Calculated properties

triclinic Ge<sub>3</sub>PO<sub>4</sub>F<sub>3</sub> (P1, #1) | DFT (r2SCAN) | enthalpy of formation -2.00 eV atom⁻¹
monoclinic NiPS<sub>3</sub> (nickel thiophosphate) (C2/m, #12) | r2SCAN+rVV10 | enthalpy of formation -0.43 eV atom⁻¹